Q: What does MS2 give for FeCoPtPd (Pmmm) (in the FeCoPtNi lattice)?
A: The net magnetic moment is 1.38 μB/atom.